Computed values

When Na3LiCl4 (Pm-3m) is calculated with DFT (PBEsol), the Debye temperature from elastic wave velocities is 332.1 K.